1. (001) tetragonal KLa<sub>2</sub>Mn<sub>2</sub>O<sub>7</sub> surface (#139): DFT-r2SCAN E<sub>surf</sub> 0.57 J m-2